InGaAl₄N₆ (space group Cm, #8), -0.8% biaxial strain in the (100) plane / GGA-PBEsol / mean electron mass 0.26 m_e